First-principles data

## CaCd2Zn2S5 (R3m)
r²SCAN results
direction-averaged hole mass m_h (harmonic mean): 0.585 m₀

## cubic perovskite CsMgCl3 (Pm-3m)
LDA (VWN) results
remark: doubtful
direction-averaged hole mass m_h (harmonic mean): 1.256 m₀

## NaSrP (F-43m)
rMGGAC results
remark: doubtful
direction-averaged hole mass m_h (harmonic mean): 1.486 m₀

## Ca3PtO4 (I4/mmm)
r²SCAN results
remark: doubtful
direction-averaged hole mass m_h (harmonic mean): 1.889 m₀

## InGaS3 (P2_1/m)
HSE06+D3(BJ) results
remark: doubtful
direction-averaged hole mass m_h (harmonic mean): 0.763 m₀

## CaMg3Bi2N6 (P1)
optB86b-vdW results
remark: doubtful
direction-averaged hole mass m_h (harmonic mean): 2.725 m₀

## MgScIrSi (F-43m)
TASK results
direction-averaged hole mass m_h (harmonic mean): 0.389 m₀

## InGa4N5 (R3m)
r²SCAN results
direction-averaged hole mass m_h (harmonic mean): 0.482 m₀